sulfur vacancy in an isolated 2H-phase MoS2 monolayer stretched biaxially by 2% by HSE06 hybrid DFT (remark: may be a broken-symmetry spin state; such sites, shapes and spins missed their lab check) => net magnetic moment from spin at q = -1 1 μ_B
hexafluoroacetylacetone (enol) adsorbed on Si(100)-(2×1), with one Cl on each dimer atom, undissociated, 0.85 molecules/nm² by r2SCAN+rVV10 => substrate deformation energy E_def,sub 0.00 eV, adsorbate contribution to the deformation energy 0.00 eV, adsorbate-surface interaction energy relative to the deformed fragments -0.41 eV, nonlocal dispersion contribution to the adsorption energy -0.31 eV
amorphous oxide of In and Ga in the atomic ratio 1:2, metal atom (of those within 4 Å) whose 1s level changes most at an O vacancy (charge +2) by HSE06 ΔSCF on r2SCAN geometries (remark: not checked against measurements; a learned potential made the glass; some sites include a lasting rearrangement of the glass) => 1-sigma scatter of the Ga 2p core-electron binding energy shift (ΔCEBE) across 6 sites where the atom concerned is gallium 0.53 eV
alpha-Al2O3 [R-3c], vacancy of Al, net spin 3 μB at charge 0 and 2 μB at charge -1 by HISS (remark: the spin is unsure) => offset ΔQ of the potential energy curve minima for charge states 0 and -1 1.59 amu^½ Å, largest single-atom relaxation between charge states 0 and -1 0.17 Å
RuCp2 adsorbed on bare β-Ga2O3(010), undissociated, 0.73 molecules/nm² by RPBE-D3//r2SCAN+rVV10 (remark: not checked against measurements; the surface is metastable, as it has a lower form) => electronic adsorption energy ΔE_ads, exothermic negative -0.95 eV
CH2 adsorbed on Al-terminated θ-CuAl2(001) precovered with 8.2 CH3 per nm², 1.46 nm² cell by rev-vdW-DF2 (remark: this method missed its lab check on clean surfaces; the surface itself rearranges; the layer rearranges into a higher form than its reference, and a lower one may exist) => formation energy ΔEf with respect to gaseous CH4 and H2 1.52 eV, weakening of adsorption relative to the clean surface (positive if weaker) 1.27 eV
CH3NH2 on Si-terminated tetragonal MoSi2(112) by optB88-vdW//rev-vdW-DF2 (remark: the same calculation in rev-vdW-DF2 missed its lab check on binding energies) => ΔG of adsorption at 200 °C and a pressure of 10 Pa, harmonic adsorbate model 0.02 eV, ΔG of adsorption at 300 °C and a pressure of 10 Pa, harmonic adsorbate model 0.26 eV, ΔG of adsorption at 400 °C and a pressure of 10 Pa, harmonic adsorbate model 0.50 eV
gas-phase reaction AlMe3 + NH3 → AlMe2(NH2) + CH4 by transition-state theory on r2SCAN-D4//PBE0-D3(BJ) (remark: not checked against measurements; the barrier from the reactants' complex may be much higher) => lg(k′/s⁻¹) at 200 °C and 100 Pa coreactant partial pressure, pseudo-first-order 2.4, lg(k′/s⁻¹) at 300 °C and 100 Pa coreactant partial pressure, pseudo-first-order 2.5, lg(k′/s⁻¹) at 400 °C and 100 Pa coreactant partial pressure, pseudo-first-order 2.6
amorphous oxide of In and Ga in the atomic ratio 1:1, In atom (neighbours O at 2.10, 2.12, 2.18, 2.24, 2.26 and 2.44 Å; nearest metal Ga at 3.06 Å; 4.8 Å from the defect) at an O vacancy holding one H (charge 0; as H on metal; the missing O was bonded to 1 In and 2 Ga; nearest metals In at 1.6 Å, Ga at 2.0 Å, Ga at 2.7 Å, Ga at 3.5 Å and In at 3.7 Å) by LAK on r2SCAN geometries (remark: a learned potential made the glass; this form is never the stable one in HSE06) => s contribution to the local spin moment in the PAW sphere 0.002 electrons, np↑ − np↓ within the atomic PAW sphere 0.001 electrons, local d spin magnetization in the PAW sphere 0.001 electrons
Al_Hf point defect in Pca21-Hf0.5Zr0.5O2, located at the 90° domain wall (head-to-tail configuration, wall plane (011)), a twin that exchanges b and c, by the operation (a,c,b), cations ordered in planes that alternate along a, charge -1, defect at (0, 0, 0) of the non-polar parent's cell, one defect per 75 Å² of wall by r2SCAN+rVV10 => shortest bond distance around Al at the energetically preferred domain-wall site 1.92 Å, Bader partial charge of the aluminum atom at its most favorable site at the domain wall 2.60 e, minimum bond length at Al in the domain where the defect is lowest in energy 1.91 Å, Bader atomic charge of Al in the domain where it is most stable 2.60 e
the gas-phase dissociative electron attachment e⁻ + MoO2H → Mo(O)H + O⁻ by r2SCAN-D4//ωB97X-D3(BJ) (remark: not checked against measurements) => thermodynamic threshold (T = 0 K) 5.19 eV
α-cristobalite SiO2(101) slab terminated with F at an areal density of 4.9 nm⁻², etch step (*O)2SiF2 + HF(g) + HF(g) → (*O)SiF3 + *OH + HF(g) (HF breaking the Si-O back bond, with a second HF as the proton's relay; once the site has reacted with 1 HF), lateral cell size: 1.63 nm² by transition-state theory on HSE06-D3(BJ)//r2SCAN+rVV10 (remark: r2SCAN+rVV10 missed its lab check on barriers) => log₁₀[k(25 °C)/s⁻¹] for reaction from the adsorbed complex -5.0, log₁₀[k(250 °C)/s⁻¹] for reaction from the adsorbed complex 1.4, log₁₀[k(600 °C)/s⁻¹] for reaction from the adsorbed complex 4.7
hydroxylated monoclinic HfO2(-111), with 2.3 terminal OH and 2.3 bridging OH per nm², C atom (in C6H18HfN3O3; bonded to 3 H and N; one of 5 alike) of the adsorbed product of the step O-Hf(NMe2)3* + O3 → O-Hf(NMe2)2(NMeCH2-OOOH)* (earlier: Hf(NMe2)4 binds at O-H and loses NMe2 as HNMe2), coverage 0.76 per nm² by PBEsol ΔSCF on r2SCAN+rVV10 geometries (remark: its lab check passed, but had no case like this; the product may have lower forms) => C 1s XPS binding energy referred to the vacuum level of the surface before adsorption and calibrated to a single measured peak 290.15 eV
reaction SiCl2N(C(CH3)(NCH3))(CH3)* → Me-amd* + SiCl2* on Sc/Si-terminated ScSi(010) (axes c < a < b), Me-amd: N,N'-dimethylacetamidinate by rev-vdW-DF2 (remark: not checked against measurements; the program warned about an electronic state) => energy of reaction with all species adsorbed separately -1.01 eV
B20 CoSi [P213, no. 198] by r2SCAN meta-GGA => a 4.3824 Å; vs observed: a = 4.447 Å (FeSi type (B20), X-ray diffraction)
gaseous Ti(MeCp)I3 by PBE0-D3(BJ) => min. d(Ti-C) (central atom–ligand) 2.324 Å, longest titanium-carbon distance from centre to ligand 2.352 Å, Ti-I bond length (central atom to ligand) 2.589 Å, intrinsic atomic orbital charge on the central Ti 0.97 e, Bader charge of the central Ti atom 1.74 e